Within r2SCAN meta-GGA, Mg8Ag3In3 [P4/mmm] (spin-orbit: if heavy) is found to have a phonon-limited resistivity at 300 K along the most conductive direction (r2SCAN, with any spin-orbit correction) of 6.94 μΩ cm, a resistivity along the most resistive direction divided by that along the least resistive (r²SCAN, any spin-orbit correction included) of 2.11, a phonon-limited resistivity at 77 K from the Ziman formula (r2SCAN, including any spin-orbit correction) of 1.61 μΩ cm, a (1/ρ)(dρ/dT) of the phonon-limited resistivity at 300 K in r2SCAN with any SOC correction of 0.352 % per K, a r2SCAN Drude scattering time τ of electrons at 300 K, including any SOC correction of 11.1 fs and a Drude plasma frequency from r2SCAN, SOC-corrected where applicable of 7.23 eV.
ScTiN2 [I4_1/amd] (spin-orbit: if heavy) was studied in r2SCAN meta-GGA, where its phonon-limited resistivity at 300 K along the most conductive direction (r2SCAN, with any spin-orbit correction) equals 21.45 μΩ cm, its resistivity along the most resistive direction divided by that along the least resistive (r²SCAN, any spin-orbit correction included) equals 1.30, its phonon-limited resistivity at 77 K from the Ziman formula (r2SCAN, including any spin-orbit correction) equals 1.56 μΩ cm, its (1/ρ)(dρ/dT) of the phonon-limited resistivity at 300 K in r2SCAN with any SOC correction equals 0.453 % per K, its r2SCAN Drude scattering time τ of electrons at 300 K, including any SOC correction equals 7.0 fs and its Drude plasma frequency from r2SCAN, SOC-corrected where applicable equals 5.48 eV.